Simulation summary

Task: estimate the r2SCAN result for IrRhCo<sub>2</sub> (P4mm).
Answer: bare plasma frequency ω<sub>pl</sub> 5.45 eV, root mean square (RMS) electron velocity on the Fermi surface 3.57 ×10⁵ m/s, figure of merit ρ<sub>0λ</sub> 6.63 ×10⁻¹⁶ Ω m², smallest principal plasma frequency 3.12 eV, maximum plasma frequency 6.30 eV and product of bulk resistivity and mean free path (ρ<sub>0λ</sub>) along the optimal axis 4.95 ×10⁻¹⁶ Ω m²

Task: estimate the r2SCAN result for NpRb<sub>2</sub>Cs<sub>3</sub>F<sub>9</sub> (P-3m1).
Answer: volume per atom 25 Å^3/atom

Q: What does r2SCAN give for Y6AgGa5 (Cmmm)?
A: The volume per atom is 23 Å^3/atom.

Task: estimate the r2SCAN result for Ga<sub>3</sub>Ir<sub>2</sub>Sr<sub>3</sub> (Cmcm).
Answer: R(450 nm) 50 %, R(550 nm) 51 %, R(633 nm) 47 % and R(650 nm) 47 %

Task: estimate the r2SCAN result for Sc<sub>2</sub>ErNa<sub>3</sub>Se<sub>6</sub> (C2/m).
Answer: electron effective mass along b 0.57 m₀, electron effective mass m<sub>e</sub>* at 4° from a 0.62 m₀ and electron effective mass at 4° from c* 1.1 m₀

Q: What does r2SCAN give for Zn<sub>3</sub>Sb<sub>2</sub> (trizinc diantimonide) (P-42<sub>1</sub>m)?
A: The (ρλ)_max (worst transport axis) is 345 ×10⁻¹⁶ Ω m².

Task: estimate the r2SCAN result for Al<sub>3</sub>Zn<sub>3</sub>Sc<sub>2</sub> (Amm2).
Answer: average Sc Bader charge 1.37 e, average Zn Bader charge -0.68 e and average Al Bader charge -0.24 e

Q: What does r2SCAN give for Zn<sub>10</sub>YSr (Pmmm)?
A: The nearest-neighbour Zn–Zn distance is 2.57 Å, the distance between the nearest yttrium and zinc atoms is 3.05 Å and the distance between the nearest strontium and zinc atoms is 3.13 Å.